Simulation summary

Compound	Space group	Case	Theory	Remark	Result
CoFe	-	film with its surfaces parallel to the (110) planes, about 8 Å thick, with Mn for the outermost Fe	DFT (PBEsol)	-	work function 4.80 eV
HfO4V (010) surface	#13	15.3 Å film	DFT (PBEsol)	-	work function 5.04 eV
AlLa3Zn2 (110) surface	#123	10.4 Å film	r²SCAN+SOC	-	work function 2.91 eV
ilmenite-type CuO3V	#148	point defect Zr_Cu, 1 in 8	r2SCAN meta-GGA	-	lattice constant a 4.980 Å; lattice constant c 14.10 Å; mean distance from the doped site to its 6 nearest neighbours 2.104 Å; change in volume per atom 2.376 %
ordered TiMo4Ge1.5Si1.5	#1	neutral point defect V_Ti, 32-atom cell, from the pure elements	r2SCAN meta-GGA	-	formation energy 2.29 eV
Co3Ga4Mn (110) surface	#123	5.9 Å film	HSEsol	-	density of states within about 0.2 eV of the Fermi level 0.282 states/eV per atom; largest spin moment on one atom 4.093 μB
B1 titanium carbide	-	point defect As_Ti, 1 in 16	r²SCAN-L	-	substitution energy 7.13 eV
GaAl4PAs4	Imm2	(100) surface, 4.0 Å film	DFT-LDA	-	ionization potential 5.72 eV
Ag3Se4V	#31	point defect Mo_V, 1 in 4	HSE06 hybrid DFT	doubtful	calculated widest gap near the Fermi level 0.499 eV
Al5InSb6	#6	neutral point defect V_Sb (site 6 of 6), 48-atom cell, from the pure elements	DFT-LDA	doubtful: it includes the strain energy of another functional's geometry	formation energy 4.11 eV
CoGe4Mo (010) surface	#26	16.1 Å film	DFT (PBEsol)	-	density of states within about 0.2 eV of the Fermi level 0.551 states/eV per atom
In2S4Te (100) surface	#87	3.6 Å film	WC	-	calculated band gap 0.00 eV